Calculations on Ba$_3$O$_9$TaTi$_2$ (P-3m1, no. 164) with DFT-PBEsol yield a density of states within about 0.4 eV of the Fermi level of 0.209 states/eV per atom and an energy of mixing from BaTiO3 and BaTaO3 in the Pm-3m structure of -44.6 meV/atom. Calculations on Cl$_\text{C}$ in CMo$_3$N$_3$Ta (P3m1, no. 156) (1 in 4) with DFT-PBEsol (remark: doubtful: the average over energy may be far from the value at the Fermi level itself, and can even change the other way) yield a density of states within about 0.4 eV of the Fermi level of 0.367 states/eV per atom. With DFT (r2SCAN), we obtain for Ti$_\text{Hf}$ (site 2 of 2) in As$_4$Hf$_3$Sr (P6$_3$/mmc, no. 194) (1 in 18) a density of states within about 0.4 eV of the Fermi level of 0.345 states/eV per atom. Calculations on a neutral Ta-on-Ti antisite (site 2 of 3) in Ti5TaC5 (P-1) (33-atom cell) with SCAN+rVV10 (remark: doubtful: the average over energy may be far from the value at the Fermi level itself, and can even change the other way) yield a density of states within about 0.4 eV of the Fermi level of 0.346 states/eV per atom.